First-principles data

r2SCAN run on In2NiYb (Cmcm) finished: nearest neighbours (Ni–In) = 2.66 Å, nearest neighbours (Yb–Ni) = 2.89 Å
r2SCAN run on AlCoY4 (F-43m) finished: Curie temperature = 5.8 K, mean field temperature = 11 K, Curie Weiss temperature = 11 K, magnon bandwidth = 20 meV